ωB97M-V/SMD//B3LYP-D4 gives the aqueous-phase reaction of F⁻ with Si(SiH3)F2-SiH3 (Si cluster model) that breaks the Si-Si bond (no further explicit waters, etchant at 1 mol/L, associative path) (remark: this method missed its lab check; with so few waters the separated reactants lie too high, so the etchant seems too reactive) an electronic energy of the entrance-channel complex relative to the separated-reactant asymptote of -3.5 kJ/mol, an electronic energy ΔE of the addition intermediate referenced to the free reactants of -123.4 kJ/mol and an electronic energy of the product complex relative to the isolated reactants of -52.9 kJ/mol.